Simulation summary

* Ta at the Σ5 symmetric tilt grain boundary on the (210) plane with [001] tilt axis in fcc Ir, area per solute atom of 0.83 nm²: DFT (PBEsol) (remark: the same calculation in r2SCAN missed its lab check) ΔE_seg for the most stable segregation site, bulk Ir substitutional reference (negative = attractive) -0.18 eV